1. ordered Cs0.75Li0.25F (No. 12): r²SCAN rms displacement u_rms of F along [100] at T = 298 K 0.153 angstrom, F rms displacement from equilibrium along b, ⟨u_b²⟩^(1/2), at 298 K 0.162 angstrom, root mean square atomic displacement (F, ∥ c, 298 K) 0.182 angstrom
2. BaZr2O5 (No. 12): r²SCAN rms displacement u_rms of Ba along [100] at T = 298 K 0.151 angstrom, Ba rms displacement from equilibrium along b, ⟨u_b²⟩^(1/2), at 298 K 0.081 angstrom, root mean square atomic displacement (Ba, ∥ c, 298 K) 0.103 angstrom, rms displacement u_rms of Zr along [100] at T = 298 K 0.069 angstrom, Zr rms displacement from equilibrium along b, ⟨u_b²⟩^(1/2), at 298 K 0.060 angstrom, root mean square atomic displacement (Zr, ∥ c, 298 K) 0.073 angstrom
3. Ca2ZrO4 (No. 55): r²SCAN rms displacement u_rms of O along [100] at T = 298 K 0.075 angstrom, O rms displacement from equilibrium along b, ⟨u_b²⟩^(1/2), at 298 K 0.080 angstrom, root mean square atomic displacement (O, ∥ c, 298 K) 0.072 angstrom
4. B4TeO8 (C2/c): r²SCAN rms displacement u_rms of O along [100] at T = 298 K 0.068 angstrom, O rms displacement from equilibrium along b, ⟨u_b²⟩^(1/2), at 298 K 0.066 angstrom, root mean square atomic displacement (O, ∥ c, 298 K) 0.066 angstrom
5. Fe12O13 (No. 1): r2SCAN+U rms displacement u_rms of Fe along [100] at T = 298 K 0.073 angstrom, Fe rms displacement from equilibrium along b, ⟨u_b²⟩^(1/2), at 298 K 0.075 angstrom, root mean square atomic displacement (Fe, ∥ c, 298 K) 0.075 angstrom, rms displacement u_rms of O along [100] at T = 298 K 0.076 angstrom, O rms displacement from equilibrium along b, ⟨u_b²⟩^(1/2), at 298 K 0.078 angstrom, root mean square atomic displacement (O, ∥ c, 298 K) 0.078 angstrom
6. TbNiGa2 (No. 63): r²SCAN rms displacement u_rms of Ga along [100] at T = 298 K 0.083 angstrom, Ga rms displacement from equilibrium along b, ⟨u_b²⟩^(1/2), at 298 K 0.100 angstrom, root mean square atomic displacement (Ga, ∥ c, 298 K) 0.074 angstrom
7. Ba(SCN)Cl·H2O (No. 62): r2SCAN+rVV10 rms displacement u_rms of O along [100] at T = 298 K 0.233 angstrom, O rms displacement from equilibrium along b, ⟨u_b²⟩^(1/2), at 298 K 0.158 angstrom, root mean square atomic displacement (O, ∥ c, 298 K) 0.156 angstrom, rms displacement u_rms of N along [100] at T = 298 K 0.126 angstrom, N rms displacement from equilibrium along b, ⟨u_b²⟩^(1/2), at 298 K 0.144 angstrom, root mean square atomic displacement (N, ∥ c, 298 K) 0.181 angstrom
8. InSiTe (No. 166): r2SCAN+rVV10 root mean square atomic displacement (In, ∥ c, 298 K) 0.126 angstrom, In RMS displacement ⊥ c at 298 K 0.129 angstrom, root mean square atomic displacement (Si, ∥ c, 298 K) 0.118 angstrom, Si RMS displacement ⊥ c at 298 K 0.105 angstrom, root mean square atomic displacement (Te, ∥ c, 298 K) 0.140 angstrom, Te RMS displacement ⊥ c at 298 K 0.119 angstrom
9. Sm2ReO5 (No. 85): r²SCAN root mean square atomic displacement (Sm, ∥ c, 298 K) 0.067 angstrom, Sm RMS displacement ⊥ c at 298 K 0.066 angstrom, root mean square atomic displacement (Re, ∥ c, 298 K) 0.054 angstrom, Re RMS displacement ⊥ c at 298 K 0.060 angstrom, root mean square atomic displacement (O, ∥ c, 298 K) 0.087 angstrom, O RMS displacement ⊥ c at 298 K 0.077 angstrom
10. EuSnSbO6 (No. 149): r²SCAN root mean square atomic displacement (Eu, ∥ c, 298 K) 0.066 angstrom, Eu RMS displacement ⊥ c at 298 K 0.075 angstrom, root mean square atomic displacement (Sn, ∥ c, 298 K) 0.076 angstrom, Sn RMS displacement ⊥ c at 298 K 0.059 angstrom, root mean square atomic displacement (Sb, ∥ c, 298 K) 0.070 angstrom, Sb RMS displacement ⊥ c at 298 K 0.058 angstrom
11. SrHgGeSe4 (Ama2): r2SCAN+rVV10 rms displacement u_rms of Ge along [100] at T = 298 K 0.117 angstrom, Ge rms displacement from equilibrium along b, ⟨u_b²⟩^(1/2), at 298 K 0.106 angstrom, root mean square atomic displacement (Ge, ∥ c, 298 K) 0.098 angstrom, rms displacement u_rms of Se along [100] at T = 298 K 0.120 angstrom, Se rms displacement from equilibrium along b, ⟨u_b²⟩^(1/2), at 298 K 0.120 angstrom, root mean square atomic displacement (Se, ∥ c, 298 K) 0.121 angstrom